First-principles data

Calculations on the (0 1 0) face of Ni7Ca2P4 (space group Pmn21) (no spin) with r2SCAN yield a WF of 3.04 eV.
With r2SCAN+U, we obtain for Li4Ni3Fe3Sn2O16 (space group Cm) a shear modulus of 71 GPa and a Young's modulus (Y) of 184 GPa.
With r2SCAN, we obtain for La18Mn8GeSb36 (space group C2) a crystallographic density D_x of 6.55 g/cm^3, a ΔE vs. competing phases of 34 meV/atom, an E_coh per atom of 3.96 eV/atom and an electronic DOS g(E_F) of 0.14 per eV per atom.
Calculations on Sc11Ga20RuO48 (space group F222) with HSE06 yield a calculated E_g^dir of 3.55 eV.
Calculations on the (3 3 2) face of AlTi2 (space group I4/mcm) with r2SCAN yield a WF of 3.71 eV.
With r2SCAN, we obtain for a dilute Ca solute in YZr5N4 (space group C2/m) a dilute heat of solution of Ca of 0.72 eV, a solution energy of Ca at the solubility limit of 0.72 eV and a misfit volume of Ca of -0.7 Å^3.
With r2SCAN+U, we obtain for V3Zn2O8 (space group P31c) (remark: the magnetic order is undecided) a total magnetic moment per atom of 0.23 μB per atom.
With r2SCAN, we obtain for GaInBa2O5 (space group Imma) a r2SCAN electronic dielectric constant of 3.96.
With r2SCAN, we obtain for RuMnAs (space group P-62m) a site magnetic moment (max.) of 3.91 Bohr magnetons, an absolute value of the spin polarization at E_F of 49 % and an energy gain of the FM state over the most stable alternative spin configuration of 37 meV per magnetic atom.
With r2SCAN, we obtain for a neutral Al monovacancy in Ti5Al2N3 (space group R-3m) (Al-rich) a defect formation enthalpy ΔH_f of 3.40 eV.
Calculations on ZrHfSrBaO6 (space group F-43m) with an optimally tuned hybrid (PBE-based) yield a tuned SR EXX fraction of 25.7 % and a Wannier function spread (tuning orbital) of 1.63 Å².
Calculations on the (1 0 1) face of MgCa15Ge16N32 (space group I-4) with r2SCAN (remark: perhaps lowered by a distortion) yield a surface energy per unit area of 1.68 J m-2.
Calculations on the (1 1 3) face of ZnCu2SiTe2S2 (space group Fmm2) with r2SCAN+rVV10 yield a surface energy per unit area of 0.53 J m-2.
Calculations on Sn3GaRb (space group I4mm) with r2SCAN+rVV10 yield an elongation of the equilibrium crystal shape of 1.06, a flatness of the equilibrium crystal habit of 1, a proportion of the equilibrium particle surface occupied by the dominant facet type of 38 %, a mean specific surface energy of the Wulff polyhedron of 0.50 J m-2, an E_f of a 5 nm nanoparticle of -0.054 eV/atom and an equilibrium morphology sphericity of 0.95.
Calculations on WSc6O12 (space group R-3) with r2SCAN+rVV10 yield a crystallographic density D_x of 5.02 g/cm^3, a ΔE vs. competing phases of -15 meV/atom and an E_coh per atom of 7.19 eV/atom.
With r2SCAN, we obtain for the (1 0 3) face of AlHf2 (space group I4/mcm) a WF of 3.77 eV.
With r2SCAN, against HSE06's band edges, we obtain for an interstitial Ni atom in wurtzite zinc monosulfide a donor level below the CBM of 1.80 eV and a distance of the deepest charge transition level from the closer band edge of 1.64 eV.
With r2SCAN, we obtain for In2Cd2O5 (space group Ima2) a calculated energy gap of 0.44 eV.
Calculations on aluminium orthovanadate (space group P-1) (ion: Cu, by: interstitial, directions: 1) with r2SCAN+U (on a learned potential's structures, which DFT didn't relax again where its forces were small, with any size correction from that potential's own relaxations) yield a copper interstitial migration energy along the most favorable pathway of 1.375 eV.
With r2SCAN+rVV10, we obtain for the (0 0 1) face of LaTlTe4 (space group P4/nbm) (atoms: as cut) an ionization energy (IE) calculated with a semilocal XC functional of 3.46 eV and a semilocal electron affinity χ = E_vac − E_C of 2.89 eV.
With HSE06, we obtain for Cu16Cd7MnSi8S32 (space group Cm) a calculated energy gap of 2.40 eV.
Calculations on AlInAg2Se4 (space group I-4) with r2SCAN yield a shear modulus of 15 GPa and a Young's modulus (Y) of 42 GPa.
With RPBE, we obtain for the (10-110) surface of YZr4N5 (space group R-3m) a DFT (RPBE) adsorption energy for O* of -0.994 eV.
With G0W0 from r2SCAN (with r2SCAN's spin-orbit coupling added), we obtain for HfPbTl2Se4 (space group C2/c) a calculated min. direct gap (G0W0, incl. SOC) of 2.10 eV and a calculated G0W0+SOC direct–fundamental gap difference of 1.04 eV.